Calculated properties

crystal  symmetry  theory  remark  mixing energy relative to HfZrNbN3 and TiZrNbN3 in the I4mm structure [meV atom⁻¹]
HfTiZr2Nb2N6  Amm2  revPBE  doubtful: the cell and its end members may not have kept one structure  3.505